DFT results

PBE run on (001) FeSi-type GaPt surface, 7.5 Å slab finished: density of states within about 0.2 eV of the Fermi energy = 0.322 states/eV per atom
PBE run on (10-11) IrPd surface (R-3m), 7.1 Å slab finished: computed energy band gap = 0.0 eV